Calculated properties

## TiW2 (space group P-3m1), (0001) surface, 8.2 Å film
DFT (LDA) results
remark: doubtful: it includes the strain energy of another functional's geometry
specific surface energy: 4.18 J m⁻²